Simulation summary

r2SCAN+rVV10 gives Fm-3m SrO(100) on I-42d AgInSe2(101) a work per unit area to separate the interface into two free surfaces of 0.485 J/m^2, a shortest interfacial contact distance of 2.23 Å and an interface dipole barrier of -1.71 eV.

r2SCAN+rVV10 predicts that Ag3Sn(100) on a Cu3Al(001) substrate has a work per unit area to separate the interface into two free surfaces of 2.24 J/m^2, a shortest interfacial contact distance of 2.57 Å and a CPD of -0.310 eV.